Simulation summary

We ran DFT-r2SCAN on Zr4N3 [R-3m] and found that its net moment is 0.00 μB per atom.